DFT results

| Compound | Functional | Remark | Standard deviation across sites adjacent to voids of the effective correlation energy U [eV] |
|---|---|---|---|
| an interstitial O2 molecule in amorphous Ga-Zn oxide (Ga:Zn = 1:2) | DD-PBE0 | a learned potential made the glass; not checked against measurements, and a related check on crystals missed | 0.28 |